Crystal	Case	Functional	min. Te-O distance (centre to ligand) [angstrom]	Longest Te–O distance from the central atom to a ligand [angstrom]	O-Te-O bond angle [°]
gaseous TeO(OH)⁻	singlet, anion of: hydroxooxotellurium	ωB97X-D3(BJ)	1.849	2.032	103